Q: What does r2SCAN give for a Ga atom (bonded to 4 O; 1.90 Å from the defect) at an O vacancy (charge 0; the missing O was bonded to 1 In and 2 Ga; nearest metals Ga at 1.6 Å, Ga at 1.9 Å, In at 2.0 Å, Ga at 3.2 Å and In at 3.2 Å) in amorphous oxide of In and Ga in the atomic ratio 3:1 (remark: such values missed their lab check; a learned potential made the glass)?
A: The NQCC C_Q for Ga-71 is -28.1 MHz and the quadrupolar asymmetry parameter ηQ is 0.66.

Q: What does HSE06 on r2SCAN geometries give for a Ga atom (bonded to 4 O at 1.81 to 1.91 Å) in amorphous oxide of Ga and Zn in the atomic ratio 1:1 (defect-free, melt-quenched sample 2) (remark: such values missed their lab check; a learned potential made the glass)?
A: The NQCC C_Q for Ga-71 is 16.8 MHz.

Q: What does HSE06 on r2SCAN geometries give for a Ga atom (neighbours O at 1.85, 1.92, 1.92 and 1.95 Å; H at 1.90 Å; nearest metal In at 2.99 Å; 1.9 Å from the defect) at interstitial H (charge -1; as H on metal; nearest metals Ga at 1.9 Å, In at 2.0 Å, Zn at 2.5 Å, In at 3.0 Å and In at 3.1 Å) in amorphous In-Ga-Zn-O (In:Ga:Zn = 2:1:1) (remark: such values missed their lab check; a learned potential made the glass; usually not the lowest form at this charge)?
A: The NQCC C_Q for Ga-71 is 9.6 MHz and the quadrupolar asymmetry parameter ηQ is 0.63.

Q: What does HSE06 on r2SCAN geometries give for a Ga atom (bonded to 5 O; 3.37 Å from the defect) at interstitial H (charge -1; as a hydroxyl; nearest metals Ga at 2.6 Å, Ga at 2.6 Å, In at 2.8 Å, Ga at 3.1 Å and Ga at 3.1 Å) in amorphous oxide of In and Ga in the atomic ratio 1:5 (remark: such values missed their lab check; a learned potential made the glass; metals trap two of the electrons, and in HSE06 such forms are almost never as stable as charge +1)?
A: The NQCC C_Q for Ga-71 is 16.5 MHz.

Q: What does r2SCAN give for a Ga atom (bonded to 4 O; 3.62 Å from the defect) at an O vacancy (charge +2; the missing O was bonded to 1 Ga and 2 Zn; nearest metals Ga at 2.0 Å, Zn at 2.1 Å, Zn at 2.7 Å, Ga at 3.1 Å and Ga at 3.1 Å) in a-InGaZnO4 cooled at a rate of 3 × 10¹² K/s (remark: such values missed their lab check; a learned potential made the glass; the structure isn't a minimum in HSE06; includes a lasting rearrangement of the glass)?
A: The NQCC C_Q for Ga-71 is -21.8 MHz and the quadrupolar asymmetry parameter ηQ is 0.25.

Q: What does HSE06 on r2SCAN geometries give for a Ga atom (bonded to 5 O; 2.67 Å from the defect) at interstitial H (charge -1; as a hydroxyl; nearest metals Ga at 2.7 Å, Zn at 2.7 Å, In at 2.9 Å, In at 2.9 Å and In at 3.1 Å) in amorphous In-Ga-Zn-O (In:Ga:Zn = 2:2:1) (remark: such values missed their lab check; a learned potential made the glass; metals trap two of the electrons, and in HSE06 such forms are almost never as stable as charge +1)?
A: The NQCC C_Q for Ga-71 is 14.8 MHz.

Q: What does r2SCAN give for a Ga atom (bonded to 4 O; to 5 O without the defect; 3.61 Å from the defect) at an O vacancy holding one H (charge -1; as H on metal; the missing O was bonded to 3 Ga; nearest metals Ga at 1.1 Å, Ga at 1.6 Å, Ga at 2.5 Å, Ga at 3.1 Å and Ga at 3.4 Å) in glassy Ga2O3 (remark: such values missed their lab check; a learned potential made the glass; metals trap two of the electrons, and in HSE06 such forms are almost never as stable as charge +1)?
A: The NQCC C_Q for Ga-71 is 11.3 MHz and the quadrupolar asymmetry parameter ηQ is 0.83.

Task: estimate the HSE06 on r2SCAN geometries result for a Ga atom (bonded to 4 O; 3.23 Å from the defect) at an O vacancy (charge +2; the missing O was bonded to 1 Ga and 2 Zn; nearest metals Zn at 2.0 Å, Ga at 2.0 Å, Zn at 2.5 Å, Zn at 3.2 Å and Ga at 3.2 Å) in amorphous oxide of Ga and Zn in the atomic ratio 1:5 (remark: such values missed their lab check; a learned potential made the glass).
Answer: NQCC C_Q for Ga-71 27.0 MHz

Q: What does HSE06 on r2SCAN geometries give for a Ga atom (bonded to 4 O; to 5 O without the defect; 3.25 Å from the defect) at an O vacancy holding one H (charge +1; as H on metal; the missing O was bonded to 2 In and 2 Ga; nearest metals Ga at 1.8 Å, Ga at 2.2 Å, In at 2.3 Å, In at 2.7 Å and Ga at 3.5 Å) in amorphous In-Ga oxide (In:Ga = 1:2) (remark: such values missed their lab check; a learned potential made the glass; includes a lasting rearrangement of the glass; the sign means little, as η is near 1)?
A: The NQCC C_Q for Ga-71 is 14.8 MHz.

Task: estimate the r2SCAN result for a Ga atom (neighbours O at 1.80, 1.82, 1.85 and 1.94 Å; nearest metal Zn at 2.67 Å; 3.08 Å from the defect) at an O vacancy (charge +2; the missing O was bonded to 2 Ga and 1 Zn; nearest metals Zn at 2.6 Å, Ga at 3.0 Å, Zn at 3.1 Å, Ga at 3.1 Å and In at 3.1 Å) in amorphous In-Ga-Zn-O (In:Ga:Zn = 1:1:4) (remark: such values missed their lab check; a learned potential made the glass; includes a lasting rearrangement of the glass).
Answer: NQCC C_Q for Ga-71 22.3 MHz and quadrupolar asymmetry parameter ηQ 0.64

Q: What does r2SCAN with semicore states give for a Ga atom (bonded to 4 O at 1.83 to 1.92 Å) in amorphous In-Ga-Zn oxide (In:Ga:Zn = 2:1:2) (defect-free, quenched sample 3) (remark: such values missed their lab check; a learned potential made the glass; the sign means little, as η is near 1)?
A: The NQCC C_Q for Ga-71 is -17.0 MHz.

Task: estimate the LAK on r2SCAN geometries result for a Ga atom (bonded to 4 O; 3.47 Å from the defect) at an O vacancy (charge +2; the missing O was bonded to 1 In, 1 Ga and 2 Zn; nearest metals Zn at 2.4 Å, Zn at 2.4 Å, Ga at 2.6 Å, Zn at 3.3 Å and Ga at 3.4 Å) in amorphous In-Ga-Zn-O (In:Ga:Zn = 1:1:2) (remark: such values missed their lab check; a learned potential made the glass; includes a lasting rearrangement of the glass).
Answer: NQCC C_Q for Ga-71 -14.0 MHz